Calculated properties

- InAlAsSb (R3m), (11-20) surface, 10.8 Å film: PBEsol ionization energy 4.82 eV
- K2MgH3F (Immm), (001) surface, 13.3 Å film: PBEsol ionization energy 3.68 eV
- Li2O(0 0 1) surface (P42/mnm), 9.2 Å slab: PBEsol ionization energy 4.87 eV
- KCuO2, (100) film, about 9 Å thick: HISS ionization energy 5.67 eV
- NbTeSeI2 (C2/m), two-dimensional crystal, layer number N = 1: TASK ionization energy 4.98 eV
- AlAgS2(1 0 0) surface (Pna21), 13.2 Å slab: HSE06 ionization energy 6.64 eV
- Hf2SnSe5Te (Cm), sheet, 1 layer: HSE06+D3 (remark: doubtful) ionization energy 5.82 eV
- ZrS2I2 (P-1), two-dimensional crystal, layer number N = 1: LDA ionization energy 6.21 eV
- In2SnSe (I-42d), (110) surface, 4.5 Å film: TASK ionization energy 4.94 eV
- ZnCN2 (R-3m), (10-10) surface, 9.3 Å film: LDA ionization energy 5.37 eV
- Ge3Si (Pmc21), (010) surface, 20.6 Å film, hydrogen-capped: HSE12 ionization energy 4.64 eV
- MgCa2Se3(1 0 0) surface (Immm), 8.1 Å slab: HISS ionization energy 5.46 eV
- PbO(1 0 0) surface (P212121), 7.9 Å slab: r2SCAN ionization energy 4.61 eV
- ordered In0.8Ga0.2P0.8As0.2(0 1 0) surface (Imm2), 8.2 Å slab: TASK ionization energy 5.34 eV
- GaBaLiP2(1 1 0) surface (C2/m), 7.6 Å slab: LDA ionization energy 4.24 eV
- ZnNa2SiSe4(1 0 0) surface (I-4), 13.3 Å slab: HSE06 ionization energy 6.36 eV
- LiCNS(0 1 0) surface (Pnma), 7.3 Å slab: vdW-DF3-opt2 (remark: doubtful: the cells may differ in a second way, such as a distortion that only some of them made, so their differences needn't come from the stated change) ionization energy 6.54 eV
- SrZrPI (R3m), (11-20) surface, 4.0 Å film: HSE12s (remark: doubtful: this k-mesh is coarse for a metal) ionization energy 2.76 eV
- LiCN(0 1 0) surface (Pnma), 9.1 Å slab: HSE06 ionization energy 8.83 eV
- TaKO3(0 0 1) surface (C2/c), 10.5 Å slab: vdW-DF ionization energy 6.03 eV
- Sn3Nb2S7Se3 (Cm), two-dimensional crystal, 2 ML: HISS (remark: doubtful: this k-mesh is coarse for a metal) ionization energy 5.92 eV
- CaSr2I6 (C2/m), two-dimensional crystal, layer number N = 1: HISS ionization energy 7.92 eV
- Cu2SrSiS4(1 0 0) surface (I-42m), 12.3 Å slab: PBEsol ionization energy 4.82 eV
- InGeS3, two-dimensional crystal: r2SCAN ionization energy 5.90 eV